Calculated properties

single V atom on suspended graphene with a hexavacancy (one C6 ring missing) whose 6 rim atoms are each saturated with one F by RPBE on r2SCAN+rVV10 geometries (remark: not checked against measurements; leaving the opening costs more; a lower state that displaces an atom of the sheet isn't counted; this method shows no barrier at that structure) → through-plane migration barrier across the sheet from the deepest site -0.14 eV
one niobium atom on an unsupported 1T-TiS2 monolayer with two sulfur vacancies, one on each side, at the closest possible distance by HSE06+rVV10 on r2SCAN+rVV10 geometries (remark: not checked against measurements; the empty opening is metastable; assumes that the spin changes freely) → through-plane migration barrier across the sheet from the deepest site 0.98 eV
one palladium atom on an unsupported 1T-ZrS2 monolayer with two sulfur vacancies, one on each side, at the closest possible distance by rev-vdW-DF2 on r2SCAN+rVV10 geometries (remark: not checked against measurements; the empty opening is metastable) → through-plane migration barrier across the sheet from the deepest site 0.95 eV
free-standing defect-free H-phase MoS2 monolayer with one Ta adatom, at 4% biaxial tensile strain by RPBE on r2SCAN+rVV10 geometries (remark: not checked against measurements; the highest hop lies on one face, not in the crossing; assumes that the spin changes freely) → through-plane migration barrier across the sheet from the deepest site 2.64 eV
one O atom on suspended monolayer hexagonal BN with a tetravacancy of one N and its three bonded neighbours by HSE06-D3(BJ) on r2SCAN+rVV10 geometries (remark: r2SCAN+rVV10 missed the one such barrier measured; bonds of the sheet break open; only between two bound sites, not for getting free; leaving the opening costs more; partly strain, at r2SCAN+rVV10's lattice constant; this method shows no barrier at that structure) → activation energy for passage through the sheet from the lowest-energy site -0.23 eV
Sr (single atom) / free-standing pristine 1L 1T-SnS2 by HSE06+rVV10 on r2SCAN+rVV10 geometries (remark: not checked against measurements; at its deepest site an atom of Sn is displaced; a lower state that displaces an atom of the sheet isn't counted) → through-plane migration barrier across the sheet from the deepest site 2.36 eV
one zinc atom on an unsupported 1H-MoTe2 monolayer with a pair of tellurium vacancies stacked directly above one another in the two faces by RPBE on r2SCAN+rVV10 geometries (remark: not checked against measurements; the path didn't fully converge; may not be converged; assumes that the spin changes freely; leaving the opening costs more; at its deepest site the atom has taken the place of one Mo, which it pushed off) → through-plane migration barrier across the sheet from the deepest site 0.67 eV
single Y atom on freestanding monolayer 1H-MoSe2 with an O_Se substitutional defect in the upper face by rev-vdW-DF2 on r2SCAN+rVV10 geometries (remark: not checked against measurements; assumes that the spin changes freely) → through-plane migration barrier across the sheet from the deepest site 2.73 eV
one Re atom on free-standing monolayer h-BN with a 21.8° tilt boundary of pentagons and heptagons, with N-N bonds by HSE06+rVV10 on r2SCAN+rVV10 geometries (remark: not checked against measurements; the saddle is unconfirmed; assumes that the spin changes freely) → through-plane migration barrier across the sheet from the deepest site 2.74 eV
one Sr atom on free-standing monolayer 1H-MoTe2 with one Mo vacancy by HSE06+rVV10 on r2SCAN+rVV10 geometries (remark: not checked against measurements; leaving the opening costs more) → through-plane migration barrier across the sheet from the deepest site 2.28 eV